Computed values

Si2H6 adsorbed on hydroxylated monoclinic HfO2(-111), with 2.3 terminal OH, 2.3 bridging OH and 2.3 H2O per nm², intact molecule, surface coverage 0.76 nm^-2 by r²SCAN+rVV10 => shortest bond from adsorbate H to surface Hf 2.38 Å, largest change in Si-H bond length on adsorption 0.011 Å, largest change in Si-Si bond length on adsorption -0.003 Å